According to HSE06 ΔSCF on r2SCAN+rVV10 geometries, a surface Ti atom (bonded to 4 O, and to 2 F of the adsorbate; 1.2 Å below the adsorbate-free surface's top heavy atom; Ti-O 1.82 to 2.00 Å, Ti-adsorbate F 1.87 to 2.13 Å) beside reacted MoF6 (split into F4MoO (with O from the slab, on O and Ti) and 2 × F (on Ti)) on bare TiO2 rutile (110) surface (0.87 nm⁻² coverage) (remark: its lab check passed, but had no case like this; other products may be lower; less sure, as electrons probably drifted into a level that the hole pulls down; less sure for a transition metal in a compound) has a Ti 2p3/2 chemical shift referenced to the substrate's own Ti 2p3/2 line of 0.57 eV.
At the r2SCAN ΔSCF on r2SCAN+rVV10 geometries level, a surface Ti atom (bonded to 8 Si, and to N of the adsorbate; 0.1 Å above the adsorbate-free surface's top heavy atom) beside intact adsorbed W(NtBu)2(NMe2)2 on clean C54-TiSi2(001) (0.64 nm⁻² coverage) (remark: its lab check passed, but had no case like this; the thin slab distorts; the surface is metastable, as it has a lower form; partly dissociated, with a bond stretched by over 18%; a bond of the surface opens) shows a Ti 2p3/2 chemical shift referenced to the substrate's own Ti 2p3/2 line of 0.74 eV, a Ti 2p3/2 initial-state shift vs. the substrate line of 0.98 eV and a core-hole screening contribution to the Ti 2p3/2 BE shift relative to the substrate signal of -0.24 eV.
According to PBEsol ΔSCF on r2SCAN+rVV10 geometries, a surface Ti atom (bonded to 3 N, and to 3 O of the adsorbate; 1.0 Å above the adsorbate-free surface's top heavy atom) beside intact adsorbed O3 on (111) surface of TiN with a full NH overlayer where the next nitrogen layer would lie (1.08 nm⁻² coverage) (remark: its lab check passed, but had no case like this; an idealized termination; at best metastable, as a reacted form is lower; a bond of the surface opens) has a Ti 2p3/2 chemical shift referenced to the substrate's own Ti 2p3/2 line of 0.85 eV.